Computed values

rutile TiO2 in P42/mnm | Buckingham (force field) | energy relative to the Pnma structure -343.8 meV/atom
high-temperature tetragonal niobium oxide phosphate, P4/n symmetry prior to optimization | MACE-MPA-0+D3(BJ) (machine-learned potential) | energy relative to the Pnma structure -8.70 meV/atom
cubic bismuth fluoride, Fm-3m starting geometry | PBE+D3(BJ) | energy relative to the Pnma structure 233.6 meV/atom
trigonal barium disilicide in P3̄m1 | rSCAN (remark: doubtful: it includes the strain energy of another functional's geometry) | energy relative to the Pnma structure 27.82 meV/atom
iridium(IV) sulfide (IrS₂) in P3̄m1 | rev-vdW-DF2 (remark: doubtful: it includes the strain energy of another functional's geometry) | energy relative to the Pnma structure 119.2 meV/atom
NiSi in F-43m | GFN1-xTB (tight binding) | energy relative to the Pnma structure 51.30 meV/atom
KTaO3 in Cmcm | PBEsol | energy relative to the Pnma structure -3.83 meV/atom
GeSe in P63mc | PET-OMat-S (machine-learned potential) (remark: doubtful: it includes the strain energy of another functional's geometry) | energy relative to the Pnma structure 98.81 meV/atom
HgO in F-43m | PBE+D3(BJ) (remark: doubtful) | energy relative to the Pnma structure 128.8 meV/atom
CaCo₂O₄ in Fd3̄m | PET-OMat-S (machine-learned potential) | energy relative to the Pnma structure 61.67 meV/atom
YGaO₃ in C2/m | r2SCAN | energy relative to the Pnma structure 167.0 meV/atom
nickel germanide (NiGe) in P6₃/mmc | PET-OMat-S (machine-learned potential) | energy relative to the Pnma structure 22.96 meV/atom
PdSn in R3̄m | PET-OMat-S (machine-learned potential) | energy relative to the Pnma structure 159.2 meV/atom
post-perovskite sodium magnesium fluoride, relaxed from Cmcm | LDA (remark: doubtful: it includes the strain energy of another functional's geometry) | energy relative to the Pnma structure 27.57 meV/atom
hexagonal barium iodide | r2SCAN (remark: doubtful: it includes the strain energy of another functional's geometry) | energy relative to the Pnma structure 3.04 meV/atom
LiNbO3-type lithium tantalate | RPBE (remark: doubtful: it includes the strain energy of another functional's geometry) | energy relative to the Pnma structure -112.0 meV/atom
platinum silicide (PtSi) in P6₃mc | PET-OMat-S (machine-learned potential) (remark: doubtful: it relaxed to a cell whose proportions differ from the given one's by over 8%) | energy relative to the Pnma structure 267.7 meV/atom
caesium lead iodide (CsPbI₃) in Amm2 | PBE (remark: doubtful: it includes the strain energy of another functional's geometry) | energy relative to the Pnma structure 16.73 meV/atom
strontium hafnate (SrHfO₃) in P4/mbm | WC (remark: doubtful: it includes the strain energy of another functional's geometry) | energy relative to the Pnma structure 15.27 meV/atom
MnAs in P63/mmc, started as wurtzite | PET-OMat-S (machine-learned potential) (remark: not the ground state) | energy relative to the Pnma structure 262.1 meV/atom
calcium hydride (CaH₂) in P4₂/mnm | PET-OMat-S (machine-learned potential) | energy relative to the Pnma structure 113.2 meV/atom
molybdic oxide (MoO₃) in Cmcm | AM05 (remark: doubtful: it includes the strain energy of another functional's geometry) | energy relative to the Pnma structure 17.38 meV/atom
barium carbonate (BaCO₃) in P6₃/mmc | AM05 (remark: doubtful: it includes the strain energy of another functional's geometry) | energy relative to the Pnma structure 105.0 meV/atom
corundum-type indium sesquioxide in R3̄c | SevenNet-0 (machine-learned potential) | energy relative to the Pnma structure -179.9 meV/atom